Computed values

Formula & Space group & Method & Remark & Enthalpy of mixing ΔH_mix from the I4/mmm end members YAg2Al2 and LaAg2Al2 [meV/atom] \\
\hline
LaY2Ag6Al6 & Fmmm, No. 69 & TM & doubtful: it includes the strain energy of another functional's geometry & -0.001 \\